Calculated properties

When HfO2:Ce (Pca2₁, Ce on 12.5% of cation sites) (stress-free, one quasi-random Hf28Ce4O64 cell, uniform polarization reversal with the polar and spacer layers swapping roles) is calculated with DFT-PBEsol (remark: not checked against measurements), the total energy change on polarization reversal with the dopant configuration frozen is 5.6 meV per formula unit and the c-axis spontaneous polarization, half the polarization change on switching is 48.7 μC cm⁻².
When the second intermediate that forms as water, with the help of H3PO4, splits the Si–N bond of the silicon nitride model cluster Si(NH2)3-NHSi(OH)3 in aqueous solution (3 further explicit waters, etchant at 1 mol/L, associative path; at this point: adduct) is calculated with B3LYP-D4/C-PCM, the internuclear distance of the scissile Si–N bond to the leaving group is 1.726 angstrom, the d(Si–O) of the new bond is 1.736 angstrom and the angle between the newly bound group and the leaving group at the reaction center is 91 °.
We ran DFT (r2SCAN) on Hf0.5Zr0.5O2:Si (Pca2₁, Si on 6.25% of cation sites) ((001) film at -2% biaxial strain, one quasi-random Hf15Zr15Si2O64 cell, uniform polarization reversal with the polar and spacer layers swapping roles) (remark: the same calculation in r2SCAN+rVV10 missed its lab check; real films switch at far lower fields) and found that its intrinsic coercive field for forward switching, from the steepest slope of the energy path is 12.6 MV/cm and its intrinsic Ec from the steepest slope of the path (backward) is 9.8 MV/cm.
We ran ωB97M-V//ωB97X-D3(BJ) on gaseous IrOBr2 (name: dibromooxoiridium) and found that its iridium 5d content of the orbital containing the added electron in the relaxed negative ion is 49 %, its oxygen 2p content of the orbital containing the added electron in the relaxed negative ion is 25 %, its bromine 4p content of the orbital containing the added electron in the relaxed negative ion is 24 % and its RMS radius of the excess-electron orbital in the relaxed anion is 1.8 angstrom.